First-principles data

transition-state theory on r2SCAN+rVV10 run on non-crystalline SiO2 with 4.1 surface OH groups per square nanometer, reaction O-[C10H23Si]* + MoO2Cl2 → O-MoOCl2(O[C10H23Si])* at a full inhibitor layer of (dimethylamino)dimethyl(octyl)silane (bound by SiMe2(nOct)(NMe2) + H* → SiC10H23* + C2H7N; 2.8 per nm²), 1.45 nm² periodic slab, gas held at 10 Pa (remark: not checked against measurements; an unconfirmed saddle; one patch of a glass that a learned potential made; the product can fall back, so it assumes a further step that takes 1 s; the slab has a lower form; with estimated vibrations) finished: log10 of the net turnover frequency in s⁻¹ at 250 °C, neglecting competing reactions = -14.7, log10 of the net turnover frequency in s⁻¹ at 400 °C, neglecting competing reactions = -12.5, log10 of the net turnover frequency in s⁻¹ at 550 °C, neglecting competing reactions = -12.6
rev-vdW-DF2//r2SCAN+rVV10 run on bare Cu(111), HfCl4 adsorbed on a full inhibitor layer of phenol (bound by phenol → C6H5O* + ½ H2; 4.7 per nm²), less one molecule per cell,, 1.48 nm² cell (remark: not checked against measurements; the inhibitors move aside, over an unknown barrier) finished: energy change on adsorption of the intact molecule (negative if bound) = -0.44 eV
transition-state theory on optB88-vdW//r2SCAN+rVV10 run on non-crystalline HfO2 with 6.7 surface OH groups per square nanometer, reaction Si2H6 → SiH3* + SiH3*, 1.19 nm² periodic slab, gas held at 10 Pa (remark: r2SCAN+rVV10 missed its lab check on sticking probabilities; one patch of a glass that a learned potential made; other bonds change too; the product can fall back, so it assumes a further step that takes 1 s; with estimated vibrations) finished: log10 of the net turnover frequency in s⁻¹ at 150 °C, neglecting competing reactions = -7.5, log10 of the net turnover frequency in s⁻¹ at 250 °C, neglecting competing reactions = -8.7, log10 of the net turnover frequency in s⁻¹ at 350 °C, neglecting competing reactions = -9.4, log10 of the net turnover frequency in s⁻¹ at 450 °C, neglecting competing reactions = -10.0
HSE06-D3(BJ)//r2SCAN+rVV10 run on Si(100)-(2×1), with one H on each dimer atom, carrying the product of Mo(PhEt)2 → Mo(PhEt)* + PhEt (with further changes of bonds), reaction MoH2(PhEt)* + H2 → MoH2(H2)* + PhEt, in-plane cell area 1.18 nm² (remark: not checked against measurements; the precursor's own reaction is doubtful) finished: ΔE_rxn (separated reactants → separated products, surface annealed) = 2.53 eV
optB88-vdW//r2SCAN+rVV10 run on clean ruthenium (0001) surface, reaction Ru(tmm)(CO)3 → C7H5O3Ru* + H* (by C-H scission; Ru(tmm)(CO)3 = tricarbonyl(trimethylenemethane)ruthenium) at a full inhibitor layer of imidazole (bound by imidazole → C3H3N2* + ½ H2; 4.4 per nm²), less one molecule per cell,, in-plane cell area 1.57 nm² (remark: not checked against measurements; the top may be a constrained point on the way into the layer) finished: transition-state energy relative to the separated reactants = 0.01 eV, ΔE‡ (from the adsorbed state) = 0.89 eV, transition-state energy difference between the inhibited and uninhibited surfaces (inhibited − uninhibited, each at its best site) = 2.73 eV
r2SCAN+rVV10 run on clean TiN(100) surface, reaction Ru(tmm)(CO)3 → Ru(tmm)(CO)2* + CO* (Ru(tmm)(CO)3 = tricarbonyl(trimethylenemethane)ruthenium) at a full inhibitor layer of butanoic acid (bound by nPrCOOH → C4H7O2* + ½ H2; 5.6 per nm²), in-plane cell area 1.78 nm² (remark: not checked against measurements; from a constrained structure, not a true saddle; its electronic state is in doubt) finished: ΔE‡ (from the adsorbed state) = 4.70 eV
HSE06-D3(BJ)//r2SCAN+rVV10 run on non-crystalline Al2O3 with 7.2 surface OH groups per square nanometer, reaction O-H* + MoO2Cl2 → O-MoO2Cl* + HCl at a full inhibitor layer of octylphosphonic acid (bound by OctPO3H2 → OctPO3H2*; 4.5 per nm²), less one molecule per cell,, in-plane cell area 1.11 nm² (remark: not checked against measurements; one patch of a glass that a learned potential made; the reference layer relaxed to a lower form; the slab has a lower form) finished: reaction energy including product desorption, relative to the separated reactants = 0.22 eV
rev-vdW-DF2//r2SCAN+rVV10 run on clean molybdenum (110) surface, reaction Si(OH)(OtBu)3 → Si(OH)(OtBu)2* + OtBu* (Si(OH)(OtBu)3 = tris(tert-butoxy)(hydroxy)silane) at a full inhibitor layer of aniline (bound by aniline → C6H6N* + ½ H2; 2.6 per nm²), in-plane cell area 1.54 nm² (remark: not checked against measurements; from a constrained structure, not a true saddle) finished: transition-state energy relative to the separated reactants = 4.20 eV, ΔE‡ (from the adsorbed state) = 5.04 eV, transition-state energy difference between the inhibited and uninhibited surfaces (inhibited − uninhibited, each at its best site) = 5.61 eV
r2SCAN+rVV10 run on bare W(110), reaction Zr(NMe2)4 → C8H23N4Zr* + H* (by C-H scission; Zr(NMe2)4 = tetrakis(dimethylamido)zirconium) at a full inhibitor layer of butanethiol (bound by BuSH → C4H9S* + ½ H2; 6.1 per nm²), 1.48 nm² cell (remark: not checked against measurements; from a constrained structure, not a true saddle) finished: transition-state energy relative to the separated reactants = 6.46 eV, ΔE‡ (from the adsorbed state) = 6.93 eV, transition-state energy difference between the inhibited and uninhibited surfaces (inhibited − uninhibited, each at its best site) = 10.24 eV
r2SCAN+rVV10 run on model Ru native oxide: disordered RuO2 overlayer on Ru(0001), 3.8 OH per nm², reaction O-H* + Ru(EtCp)2 → O-Ru(EtCp)* + EtCpH (Ru(EtCp)2 = bis(ethylcyclopentadienyl)ruthenium) at a full inhibitor layer of aniline (bound by aniline + OH* → C6H6N* + H2O; 3.8 per nm²), less one molecule per cell,, in-plane cell area 1.57 nm² (remark: not checked against measurements; its electronic state is in doubt; one patch of a glass that a learned potential made) finished: transition-state energy relative to the separated reactants = 1.13 eV, ΔE‡ (from the adsorbed state) = 2.41 eV, transition-state energy difference between the inhibited and uninhibited surfaces (inhibited − uninhibited, each at its best site) = 0.85 eV, reaction energy from the separated reactants to the adsorbed products = 0.71 eV
transition-state theory on optB88-vdW//r2SCAN+rVV10 run on amorphous MoO3 with 4.1 OH per nm² (a model of molybdenum's native oxide), reaction [C2H5O]* + MoO2Cl2 → Cl* + [C2H5O]MoO2Cl at a full inhibitor layer of ethanol (bound by EtOH + OH* → C2H5O* + H2O; 3.4 per nm²), less one molecule per cell,, 1.46 nm² cell, gas at 10 Pa (remark: not checked against measurements; in the adsorbed product the ligand only bridges to the surface; one patch of a glass that a learned potential made; with estimated vibrations) finished: Arrhenius activation energy for desorption of the gaseous product at 400 °C = 0.95 eV, base-10 logarithm of the product desorption rate constant in s⁻¹ at 400 °C = 12.2